Q: What does r²SCAN give for Al3 Hf2 Li1 in R3̄m (remark: the magnetic order is undecided)?
A: The net magnetic moment μ is 0.0 μB per atom.

Task: estimate the RPBE result for Cu1 Hf1 Si1 (210) in Pnma.
Answer: N adsorption energy (RPBE) -1.29 eV

Task: estimate the HSE06+D3 result for Al1 Ga3 Sb4 in P4̄3m.
Answer: net magnetic moment μ 0.0 μB per atom

Task: estimate the r²SCAN result for GdCuIn in P-62m.
Answer: net magnetic moment μ 2.6 μB per atom

Q: What does r2SCANh give for Ag2 Cu1 S4 Sb1 in I4̄2m?
A: The net magnetic moment μ is 0.0 μB per atom.

Task: estimate the GGA-PBEsol result for B20 nickel monosilicide (100) in P2₁3 (without spin polarization).
Answer: work function 4.8 eV
Experimentally, NiSi (Pnma) has a work function of 4.84 eV (approximate value).

Task: estimate the r²SCAN result for the (001) face of NiFe₂O₄ (nickel ferrite) in P4₁22 (remark: on (001), C next to Fe, H to O).
Answer: r2SCAN dissociative adsorption energy of CH₄ (adjacent fragments) -0.02 eV

Task: estimate the r2SCAN+rVV10 result for Al15 As4 Fe1 Sb12 in R3m.
Answer: maximum local magnetic moment 3.47 μ_B, magnetization 0.00 T and energy of the lowest non-ferromagnetic order relative to the ferromagnetic state -21 meV per magnetic atom

Q: What does r²SCAN give for BiZrO4 in P-1?
A: The calculated lowest direct bandgap is 1.47 eV.

Q: What does r²SCAN give for a neutral O vacancy defect in Bi5 Ir2 O12 in C2/m (at the O-rich extreme)?
A: The defect formation energy is 1.5 eV.

Q: What does r²SCAN give for Ag4 Ge4 Sr3 in Immm?
A: The volumetric mass density is 6.23 g/cc, the decomposition energy ΔEd (compound minus competing phases) is 49 meV atom⁻¹, the cohesive energy Ec is 3.36 eV per atom and the D(EF) is 0.39 per eV per atom.

Task: estimate the the study of adsorption in HSE06 (starting from r2SCAN's structures) result for the (112) surface of Ga2SbP in P-4m2.
Answer: HSE06-calculated hydrogen adsorption energy ΔE_H 0.27 eV

Q: What does r²SCAN give for Ge2 O6 Zr1 in P3̄1m?
A: The volumetric mass density is 5.85 g/cc, the decomposition energy ΔEd (compound minus competing phases) is 32 meV atom⁻¹ and the cohesive energy Ec is 5.80 eV per atom.

Task: estimate the r2SCAN with the RPA's correction result for a neutral N vacancy in CaHfN2 in R-3m.
Answer: formation energy of a neutral N vacancy including the random phase approximation correction 3.68 eV

Q: What does r2SCAN, for its lowest face give for Al7 Co2 Fe2 in I4/mmm?
A: The specific surface energy is 1.58 J/m^2 and the WF is 2.81 eV.

Q: What does r2SCANh give for Mg8 S24 Sr1 Zn15 in P1?
A: The formation energy from the elements is -1.3 eV per atom.

Q: What does G₀W₀@r2SCAN give for Be1 C1 N2 in I4̄m2?
A: The calculated G0W0 band gap is 6.54 eV.

Task: estimate the r2SCAN+rVV10 result for Ge2 O7 Sr1 Zr1 in P2₁/c.
Answer: net magnetic moment μ 0.0 μB per atom

Q: What does r²SCAN give for a dilute S solute in C1 Ti1 V2 in Cmcm?
A: The enthalpy of solution of S substituting for C is -3.02 eV, the heat of solution of sulfur on the carbon sublattice at the solubility limit is 0.22 eV and the ΔV per S-for-C substitution is 7.4 Å3.

Task: estimate the r²SCAN result for As1 Cu1 Ga2 S2 (100) in I4̄m2 (remark: on (100), C next to Ga, H to S).
Answer: ΔE‡_diss from CH₄(g) (r²SCAN) 1.301 eV, energy barrier for CH₄ dissociation from the molecularly adsorbed state (r²SCAN) 1.42 eV and r2SCAN TS energy for CH₄ dissociation relative to the gas-phase molecule and clean surface 1.30 eV

Q: What does the study of adsorption in HSE06 (starting from r2SCAN's structures) give for Ir2 Si2 Zr1 (112) in I4/mmm?
A: The HSE06-calculated hydrogen adsorption energy ΔE_H is -0.756 eV.

Q: What does r²SCAN give for O21 Si6 Sr7 Zr1 (112̄0) in R3̄?
A: The surface energy is 1.2 J/m^2.

Task: estimate the r2SCAN+rVV10 result for a neutral Se vacancy in Hg5Ga2Se8 in I-4m2 (Se-rich).
Answer: defect formation energy 1.6 eV

Task: estimate the r²SCAN result for TbPt7Ge2 in I4/mmm.
Answer: volume 17 Å³ per atom

Q: What does HSE06 give for Al1 B2 Bi1 O6 in R3̄?
A: The calculated lowest direct bandgap is 5.80 eV and the calculated band gap with SOC is 4.46 eV.

Task: estimate the r²SCAN result for Sm2Fe4Co13 in R3m.
Answer: volumetric mass density 8.63 g/cc, decomposition energy ΔEd (compound minus competing phases) 58 meV atom⁻¹ and D(EF) 0.79 per eV per atom

Q: What does GGA-PBEsol give for Al12 Fe7 in P1̄?
A: The shear modulus is 74 GPa and the E-modulus is 188 GPa.

Q: What does HSE06 give for Bi₂WO₆ (bismuth tungstate) in Aea2?
A: The energy cost of the most favourable interchange of two atoms of different species is 1.87 eV.

Task: estimate the r²SCAN result for Pd9 Sc2 V1 in P4/mmm.
Answer: volume 15 Å³ per atom

Q: What does r²SCAN give for beta-lithium beryllium silicate?
A: The volumetric mass density is 2.71 g/cc, the decomposition energy ΔEd (compound minus competing phases) is -37 meV atom⁻¹ and the cohesive energy Ec is 5.69 eV per atom.
Experimentally, it has a density of 2.69 g/cm³ (liberite).

Q: What does r²SCAN give for Ca3 In3 Ni2 in C2/m?
A: The volume is 24 Å³ per atom.

Task: estimate the r²SCAN result for Ag6 In1 Mg2 in P4₂/mnm.
Answer: volume 18 Å³ per atom